Computed values

Y2UO6 (space group Immm); DFT (r2SCAN); field gradient Vzz (Y) 1.28 ×10²¹ V/m²; field gradient's asymmetry (Y) 0.09; field gradient Vzz (U) -9.70 ×10²¹ V/m²; field gradient's asymmetry (U) 0.79
La-Sc-Pd compound LaSc2Pd (space group #123); DFT (r2SCAN); field gradient Vzz (La) -9.33 ×10²¹ V/m²; field gradient's asymmetry (La) 0.00; quadrupole coupling size (La) 46.5 MHz; highest NQR line (La) 9.96 MHz; field gradient Vzz (Sc) 1.47 ×10²¹ V/m²; field gradient's asymmetry (Sc) 0.00
NaPb2ICl4 (space group #12); r2SCAN+rVV10; field gradient Vzz (I) -30.1 ×10²¹ V/m²; field gradient's asymmetry (I) 0.48; quadrupole coupling size (I) 501 MHz; highest NQR line (I) 144 MHz
copper scandium telluride Cu3ScTe3 (space group #148); DFT (r2SCAN); field gradient Vzz (Sc) 0.61 ×10²¹ V/m²; field gradient's asymmetry (Sc) 0.00; quadrupole coupling size (Sc) 3.26 MHz; highest NQR line (Sc) 0.698 MHz; field gradient Vzz (Cu) -1.46 ×10²¹ V/m²; field gradient's asymmetry (Cu) 0.94
In3SbSe2 (space group #139); r2SCAN+rVV10; field gradient Vzz (Sb) 11.1 ×10²¹ V/m²; field gradient's asymmetry (Sb) 0.00; quadrupole coupling size (Sb) 146 MHz; highest NQR line (Sb) 43.9 MHz; field gradient Vzz (Se) 1.91 ×10²¹ V/m²; field gradient's asymmetry (Se) 0.00
Mn3Ga2Al (space group Cmmm); DFT (r2SCAN); field gradient Vzz (Ga) -3.26 ×10²¹ V/m²; field gradient's asymmetry (Ga) 0.07; quadrupole coupling size (Ga) 13.5 MHz; highest NQR line (Ga) 6.74 MHz; field gradient Vzz (Al) -1.28 ×10²¹ V/m²; field gradient's asymmetry (Al) 0.02
Mg-Rh-Pd-Sn compound Mg3Rh2PdSn3 (space group #189); DFT (r2SCAN); field gradient Vzz (Mg) 1.16 ×10²¹ V/m²; field gradient's asymmetry (Mg) 0.71; quadrupole coupling size (Mg) 5.59 MHz; highest NQR line (Mg) 1.55 MHz; field gradient Vzz (Rh) 4.37 ×10²¹ V/m²; field gradient's asymmetry (Rh) 0.00
strontium palladium gallium germanide Sr3PdGa3Ge2 (space group #189); DFT (r2SCAN); field gradient Vzz (Ge) -19.8 ×10²¹ V/m²; field gradient's asymmetry (Ge) 0.00; quadrupole coupling size (Ge) 94.0 MHz; highest NQR line (Ge) 15.7 MHz